Computed values

At the optB88-vdW level, Ag<sub>3</sub>Pd<sub>3</sub>InSb [No. 44] (remark: doubtful: it includes the strain energy of another functional's geometry) shows an energy of mixing from Ag6InSb and Pd6InSb in the I4/mmm structure of -74.56 meV/atom.